Calculated properties

HSE06 + Boltzmann transport with a constant mean free path gives La3Sn7 in Cmmm, #65 (DFT-r2SCAN optimised structure, a_0 < c_0 < b_0) (remark: the same calculation in r2SCAN missed its lab check) an ordinary weak-field Hall coefficient at 295 K (negative if electron-like) (field along a) of 3.91 ×10⁻¹⁰ m³/C, an ordinary weak-field Hall coefficient at 295 K (negative if electron-like) (field along b) of -6.84 ×10⁻¹⁰ m³/C, an ordinary weak-field Hall coefficient at 295 K (negative if electron-like) (field along c) of 10.5 ×10⁻¹⁰ m³/C and an ordinary weak-field Hall coefficient at 295 K (negative if electron-like) (averaged over directions) of 2.54 ×10⁻¹⁰ m³/C.
r2SCAN + Boltzmann transport with a constant relaxation time predicts that ZrHg3 in Pm-3m, #221 (cell and coordinates from the r²SCAN meta-GGA) (remark: this method missed its lab check on Hall coefficients for a constant mean free path; the lattice has imaginary phonons at 295 K in one or more functionals; the mean Hall coefficient's sign depends on the scattering that is assumed) has an ordinary weak-field Hall coefficient at 295 K (negative if electron-like) of -2.62 ×10⁻¹⁰ m³/C.